Calculations on Mg₂PdGaO₆ (R3, #146) with DFT (r2SCAN) yield a volumetric mass density of 5.257 g/cc, a mean nearest-neighbour (NN) spacing of 1.964 Å, a lattice constant a of 5.094 Å, a c-axis lattice parameter of 13.53 Å and a mean distance between the palladium site and the 6 closest atoms of 1.990 Å.
Calculations on Tl2SCl4Br2 (I4/mmm) with hybrid DFT (HSE06) yield a volumetric mass density of 4.774 g/cc, a mean nearest-neighbour (NN) spacing of 2.620 Å, a lattice constant a of 7.129 Å, a c-axis lattice parameter of 10.16 Å and a mean distance between the thallium site and the 12 closest atoms of 3.579 Å.